stibnite Sb2S3 (Pnma)
functional: HSE06@PBE
calculated lowest direct band-gap energy E_dir: 1.951 eV
measured: smallest direct gap = 1.72 eV (single crystal, direct, optical absorption)

HfW3Al2C2 (P3m1), neutral Hf-on-W antisite (site 3 of 3), 32-atom cell
functional: LDA
avg. 1NN radial relaxation around the defect (+ outward, − inward): 0.027 angstrom
largest atomic shift in the host crystal: 0.080 angstrom

rhombohedral CsRb3Li2In2Cl12 (R3m)
functional: PBEsol
hole eff. mass (directional harmonic avg.): 1.508 m₀
energy relative to the composition-weighted average of Cs2LiInCl6 and Rb2LiInCl6 in their R-3m forms: 0.583 meV/atom

trigonal MgIn2HfO6 (P-3m1), (11-20) face, 5.2-Å-thick slab
functional: HSE06@PBE
electron affinity: 3.47 eV

monoclinic Hf2S3Se (Cm), 2D slab, N = 2 layers
functional: rVV10
electron effective mass: 0.39 m₀

trigonal PdAuSn2 (P-3m1), (10-10) face, 14.7-Å-thick slab
functional: PBE
work function φ: 4.25 eV

rhombohedral CdSnSb2 (R3m), tin-site indium (InSn), substitution level 1/7
functional: PBE
lattice parameter a: 4.681 angstrom
c: 22.89 angstrom
average nearest-neighbor distance at the 4-coordinate dopant site: 2.922 angstrom
relative change in mean atomic volume: -0.363 %

hexagonal FeCo5 (P-6m2), (11-20) face, 7.4-Å-thick slab
functional: r²SCAN
work function φ: 4.37 eV

orthorhombic In2BAs3 (Imm2), (100) face, 5.9-Å-thick slab
functional: PW91
ionization potential (IP): 4.81 eV

Hf2CN (R-3m), neutral N-on-C antisite, 28-atom cell
functional: PBEsol
avg. 1NN radial relaxation around the defect (+ outward, − inward): 0.013 angstrom
largest atomic shift in the host crystal: 0.014 angstrom

rhombohedral Zr2RuFeSe2 (R3m), (11-20) face, 8.4-Å-thick slab
functional: RPBE
remark: doubtful
work function φ: 3.03 eV

rhombohedral InAlO3 (R3c), neutral aluminum monovacancy (VAl), 40-atom simulation cell
functional: LDA
total spin moment m_s of the cell: 2.999 μ_B
maximum site-projected spin moment: 0.342 μ_B

tetragonal NbSiAs (P4/nmm), (100) face, 7.0-Å-thick slab
functional: r²SCAN
surface energy γ: 1.99 J/m²

cubic Hg3ZnTe4 (P-43m), tellurium-site bismuth (BiTe), substitution level 1/16
functional: PET-MAD-S 1.6 (machine-learned potential)
substitutional energy: 1.28 eV

trigonal AlBN2 (P3m1)
functional: SevenNet-l3i5 (machine-learned potential)
volume: 8.3 Å³ per atom

tetragonal MoCrAl (I4mm), (110) face, 8.8-Å-thick slab
functional: PBE
remark: doubtful
average DOS within approximately ±0.2 eV of the Fermi level: 0.800 states/eV per atom

SnSi2 (P-3m1), (11-20) surface, 6.2 Å film, hydrogen-capped
functional: HSE06
calculated bandgap: 2.12 eV

MgFeF4, (100)-oriented slab, thickness ≈ 10 Å, indexed as {110} in the underlying tetragonal cell
functional: PBEsol
work function φ: 5.29 eV

tetragonal Zn2SO (P4/mmm), (110) face, 7.1-Å-thick slab
functional: MACE-MPA-0 (machine-learned potential)
surface energy γ: -0.07 J/m²

Co2AlPb2 (P-3m1), (10-10) surface, 3.5 Å film
functional: RPBE
average DOS within approximately ±0.2 eV of the Fermi level: 1.435 states/eV per atom

monoclinic SnGeSb4Te8 (Cm), 2D slab, 1L
functional: r²SCAN
remark: doubtful: it includes the strain energy of another functional's geometry
heat of formation: -0.11 eV per atom

SrCaF4 (P4/mmm), Y substituting for Ca, 1 in 4
functional: PBE
total spin moment m_s of the cell: 0.926 μ_B
maximum site-projected spin moment: 0.182 μ_B

tetragonal Sr2TiRuO6 (P4/mmm), oxygen-site nitrogen (NO) (next to 2 Ru), 16.7% N-doped
functional: SCAN
average DOS within approximately ±0.4 eV of the Fermi level: 0.271 states/eV per atom

rhombohedral In4AlAs2Sb3 (R3m)
functional: PBEsol
remark: doubtful: it includes the strain energy of another functional's geometry
heat of formation: -0.10 eV per atom